compound; symmetry; functional; ΔH_f [eV atom⁻¹]; lab value
CaTiSiO5 (calcium titanium silicate); C2/c; SCAN; -3.4; CaTiSiO5 (sphene): formation enthalpy -2596.6 kJ/mol (298.15 K)